{"compound": "α-quartz SiO2", "system": "Cr_{Si}, charge -1, spin 3/2, about C2 symmetry, nucleus: O with 2 Si at 1.61 to 1.62 Å, 3.76 Å from the atom with the most spin, mean of 2 alike", "method": "DD-PBE0 on HSE06 geometries", "a_iso(¹⁷O) [MHz]": -0.26, "axial component of the ¹⁷O hyperfine tensor, (A∥ − A_iso)/2 [MHz]": -0.20, "e²qQ/h for ¹⁷O [MHz]": -5.48, "Voronoi atomic spin population ρ [electrons]": 0.000}
{"compound": "monoclinic HfO2", "system": "W_{Hf}, charge -1, spin 3/2, about C1 symmetry, nucleus: O with 3 Hf at 2.07 to 2.13 Å and 1 W at 2.72 Å, 2.72 Å from the atom with the most spin", "method": "HSE06", "a_iso(¹⁷O) [MHz]": -14.2, "axial component of the ¹⁷O hyperfine tensor, (A∥ − A_iso)/2 [MHz]": -1.82, "e²qQ/h for ¹⁷O [MHz]": 1.78, "η": 0.39, "Voronoi atomic spin population ρ [electrons]": 0.061, "local s-channel spin population (PAW-sphere projection) [electrons]": 0.005}